DFT results

O vacancy with added 2 H near the interface of amorphous Al2O3 on ZnO(11-20), in the amorphous Al2O3, 0.5 Å away from interface 1
functional: HISS
remark: one site in one model; one charge is only metastable; the same calculation in HSE06 missed its lab check
thermodynamic charge transition level ε(+2/+1) referenced to the ZnO valence band maximum: 6.25 eV
thermodynamic charge transition level ε(+2/0) referenced to the ZnO valence band maximum: 3.87 eV